Calculations on an O atom (bonded to 2 In and 2 Ga; 3.67 Å from the defect) at an O vacancy holding one H (charge +1; as H on metal; the missing O was bonded to 3 In and 1 Zn; nearest metals Zn at 1.9 Å, In at 2.0 Å, In at 2.4 Å, In at 2.4 Å and Ga at 3.5 Å) in am-InGaZnO$_{4}$ with HSE06 on r²SCAN geometries (remark: such values missed their lab check; a learned potential made the glass) yield a quadrupole coupling C_Q of ¹⁷O of -2.14 MHz.